First-principles data

formula, symmetry, theory, formation enthalpy [eV atom⁻¹]
BeZn2SeTe2, "P3m1, no. 156", PET-OMat-S+D3(BJ) (machine-learned potential), -0.4
Li2SrO2, "P-3m1, no. 164", SevenNet-l3i5 (machine-learned potential), -2.1